DFT results

* V_O defect in the interface region of a-HfO2 on a-Al2O3, distance from interface 1 into the amorphous Al2O3: 0.9 Å: r²SCAN (remark: one site in one model; a metastable level in HSE06; the same calculation in HSE06 missed its lab check) +1/0 trap level above the valence band edge of amorphous HfO2 2.66 eV
* substitutional magnesium (Mg_Hf) near the interface in an amorphous HfO2-on-SiO2 stack, both layers amorphous, z = 0.2 Å into a-SiO2 (z = 0 at interface 2), bonding neighbors: 7 O: HSE (remark: one site in one model; includes a wider rearrangement of the stack; involves a charge at which the stack's own anions bond to each other; not converged with the cell's size; this method missed its lab check) 0/-2 trap level above the valence band edge of amorphous HfO2 1.45 eV, E_CBM(a-HfO2) − ε(0/-2) 4.11 eV, 0/-2 trap level above the valence band edge of amorphous SiO2 1.91 eV, E_CBM(a-SiO2) − ε(0/-2) 5.56 eV